Q: What does DFT-r2SCAN give for the F-43m GaP host with oxygen incorporated at 3.12% of the phosphorus lattice positions (7.7×10²⁰ cm⁻³) (periodic array of neutral dopants, at the undoped r2SCAN lattice, site symmetry -43m) (remark: not checked against measurements)?
A: The mean O nearest-neighbour bond length is 2.150 Å, the displacement Δr of O relative to the host lattice site is 0.00 Å and the mean bond distance between the atom to be replaced and its first neighbours in the perfect host crystal is 2.361 Å.